Calculated properties

α-cristobalite SiO<sub>2</sub>(101) at a hydroxyl coverage of 4.9 nm⁻² (one OH per silanol Si), reaction O-AlCl(OH)* + H2O → O-Al(OH)2* + HCl (co-reactant's ligand exchange; following O-H* + AlCl3 → O-AlCl2* + HCl and then O-AlCl2* + H2O → O-AlCl(OH)* + HCl; the grafted Al is bonded to one O and one OH of the surface), 1.63 nm² cell by r2SCAN+rVV10 -> final length of the Al-O bond formed in the reaction 1.73 Å
amorphous InGaZnO4 with 6.9 OH per nm², reaction O-H* + AlEt3 → O-AlEt2* + C2H6 (first ligand exchange), 1.16 nm² cell by r2SCAN+rVV10 (remark: one patch of a glass that a learned potential made) -> final length of the Al-O bond formed in the reaction 1.82 Å